La5Pd6In11 (Cmmm) / r2SCAN / ρλ product along the least favorable axis: 75.8 ×10⁻¹⁶ Ω m²
Ba2Mg2Zn15 (R-3m) / r2SCAN / ρλ product along the least favorable axis: 20.4 ×10⁻¹⁶ Ω m²
AgSF (P-1) / r2SCAN / ρλ product along the least favorable axis: 746 ×10⁻¹⁶ Ω m²
C14 NbCo2 (P63/mmc) / r2SCAN / ρλ product along the least favorable axis: 13.0 ×10⁻¹⁶ Ω m² / spin polarisation of the current: 1 %
YCo2Ga (Pmma) / r2SCAN / ρλ product along the least favorable axis: 77.1 ×10⁻¹⁶ Ω m²
Hf2Co2Pt2ZnAl (P-4m2) / r2SCAN / ρλ product along the least favorable axis: 23.0 ×10⁻¹⁶ Ω m²
Ba8SrAu6 (R-3) / r2SCAN+rVV10 / ρλ product along the least favorable axis: 97.8 ×10⁻¹⁶ Ω m²
PdAgZn4 (Cmmm) / r2SCAN / ρλ product along the least favorable axis: 12.6 ×10⁻¹⁶ Ω m²
Ba2AuGa7 (P-4m2) / r2SCAN / ρλ product along the least favorable axis: 42.1 ×10⁻¹⁶ Ω m²
Co2TaGa (P63/mmc) / r2SCAN / ρλ product along the least favorable axis: 43.5 ×10⁻¹⁶ Ω m²
SrRh2B2 (Fddd) / r2SCAN / ρλ product along the least favorable axis: 74.2 ×10⁻¹⁶ Ω m²
TiNi14Zn (P4/mmm) / r2SCAN / ρλ product along the least favorable axis: 14.0 ×10⁻¹⁶ Ω m² / spin polarisation of the current: 43 %
WPt12In3 (P4/mmm) / r2SCAN / ρλ product along the least favorable axis: 39.5 ×10⁻¹⁶ Ω m² / spin polarisation of the current: 7 %
BaCaGa2 (Pnma) / r2SCAN / ρλ product along the least favorable axis: 124 ×10⁻¹⁶ Ω m²
Ba2Ni2Ag (Immm) / r2SCAN / ρλ product along the least favorable axis: 62.8 ×10⁻¹⁶ Ω m²
CaLaAu2Sb2 (P63/mmc) / r2SCAN+rVV10 / ρλ product along the least favorable axis: 44.7 ×10⁻¹⁶ Ω m²